BaLaS2F [P4/nmm] by r2SCAN + spin-orbit coupling -> spin splitting of the valence band 0.00 meV, VB spin-splitting coefficient α 0.00 eV Å, conduction-band spin splitting Δ_c 0.00 meV, k-linear conduction-band spin-splitting coefficient 0.00 eV Å